| crystal | system | theory | remark | result |
|---|---|---|---|---|
| bare (0001) face of ruthenium | reaction HfCp(NMe2)3 → C11H22HfN3* + H* (by C-H scission; HfCp(NMe2)3 = (cyclopentadienyl)tris(dimethylamido)hafnium) at a full inhibitor layer of trimethoxy(propyl)silane (bound by Si(nPr)(OMe)3 → SiC6H15O3* + ½ H2; 1.9 per nm²), less one molecule per cell,, cell footprint 1.57 nm² | r2SCAN+rVV10 | - | reacting C-H distance at the transition state 1.48 Å; reacting H-Ru distance at the transition state 1.69 Å; reacting C-Ru distance at the transition state 2.08 Å |
| bare (110) face of tungsten | reaction Mo(PhEt)2 → C16H19Mo* + H* (by C-H scission; Mo(PhEt)2 = bis(ethylbenzene)molybdenum) at a full inhibitor layer of butylphosphonic acid (bound by BuPO3H2 → PC4H10O3* + ½ H2; 5.4 per nm²), less one molecule per cell,, cell footprint 1.48 nm² | r2SCAN+rVV10 | an unconfirmed saddle; the reference layer relaxed to a lower form | reacting C-H distance at the transition state 1.69 Å; reacting H-W distance at the transition state 2.10 Å; reacting C-W distance at the transition state 2.66 Å |